First-principles data

We ran r²SCAN+D3(BJ) on an ultrathin sheet of monoclinic Ga₃InSe₄ [No. 8] (2-layer-thick film) and found that its cleaving energy is 0.3 J/m^2.
We ran PBE+D3(BJ) on an ultrathin sheet of rhombohedral MoS₂ (3-layer-thick film) and found that its cleaving energy is 0.6 J/m^2.
When a sheet of Bi3SbTe6 [Cm] (3 layers) is calculated with PET-MAD-S 1.6+D3(BJ) (machine-learned potential), the cleaving energy is 0.3 J/m^2.
When an ultrathin sheet of tetragonal LiSbO₂ [No. 99] (2-layer-thick film) is calculated with rev-vdW-DF2, the cleaving energy is 0.2 J/m^2.